Simulation summary

Compound & Case & Functional & Remark & Result \\
\hline
2H-aluminum nitride & pair made of Ti replacing Al and Ga replacing Al (TiAl–GaAl) & r2SCAN & - & lowest energy found relative to the nearest pair (charge +1, 4.37 Å apart) 0.00 eV \\
α-gallium nitride & pair made of P replacing N and Cd replacing Ga (PN–CdGa) & r2SCAN & Cd_Ga–P_N can rearrange into a lower defect & lowest energy found relative to the nearest pair (charge -1, 3.23 Å apart) -0.54 eV; lowest energy found relative to the nearest pair (charge -1, 3.73 Å apart) -0.33 eV; lowest energy found relative to the nearest pair (charge -1, 3.74 Å apart) -0.27 eV; lowest energy found relative to the nearest pair (charge -1, 4.54 Å apart) -0.13 eV \\